| compound | symmetry | theory | remark | result |
|---|---|---|---|---|
| Cs2SF6 | P-3m1 | r²SCAN shifted to the HSE06 gap | - | long-wavelength refractive index 1.67; optical dielectric constant 2.78; index of refraction at 589 nm 1.70; birefringence in the long-wavelength limit 0.012; birefringence value (Δn) at λ = 589 nm 0.010; Abbe number 30 |
| LiIO3 | P6_3 | DFT-r2SCAN | - | valence-band hole effective mass within the ab plane 5.7 m_0; hole effective mass along the c axis 7.0 m_0 |
| GdB12 (gadolinium boride) | Fm-3m | DFT-r2SCAN | metallic, and in good metals electrons carry most of the heat | B/G ratio 1.04; longitudinal sound velocity 10.6 km/s; shear sound velocity 6.87 km/s; average acoustic velocity 7.54 km/s; T_Debye 1116 K; glass limit of κ_lat 3.3 W/m-K |
| intermetallic U2OsAl3 | P6_3/mmc | DFT-r2SCAN | - | U-site μ_spin magnitude (incl. SOC) 2.22 μ_B; net spin magnetic moment including spin–orbit interaction 5.35 μB per formula unit |